cubic Ni₃AuIn₈ in Pm3̄m, No. 221; PBEsol (remark: doubtful); energy of mixing from AuIn2 and NiIn2 in the Fm-3m structure: 7.719 meV/atom